When a slab model of the orthorhombic Pca21 HfO₂ (111) surface (free-standing, 2 cation layers) (polar direction c, O → 2 F exchanges at a density of 4 per 45 Å² per surface, face signs follow the as-cut polarization) is calculated with HSE06 on r²SCAN+rVV10 geometries (remark: not checked against measurements; the film left that phase as it relaxed, and what it became depends on the search; the phase may yet survive in DFT), the area-normalized excess energy ΔE/2A (average of both faces, relative to the crystal and free HF and H₂O at 0 K) is -0.891 J/m^2, the energy measured from bulk monoclinic (P21/c) and reservoirs of free HF and H₂O at 0 K is -552.0 meV per cation, the formation energy of the F-substituted slab from the clean slab and HF with loss of H₂O, per O replaced by 2 F (negative if favourable) is -1.483 eV and the vacuum level of the positively polarized surface relative to the negatively polarized surface is -0.27 eV.

We ran one-shot HSE06 on r²SCAN+rVV10 orbitals and geometries on a slab model of the orthorhombic Pca21 ZrO₂ (011) surface (free-standing, 8 cation layers) (polar along c, each face carrying 3 H₂O per 38 Å² surface cell) (remark: not checked against measurements; includes the effect of the field from its faces' net charge) and found that its slab energy in excess of the bulk crystal and free H₂O at 0 K, divided by the total area of both surfaces is 0.056 J/m^2 and its E_rel w.r.t. monoclinic P21/c bulk and H₂O(g) at 0 K is 78.9 meV per cation.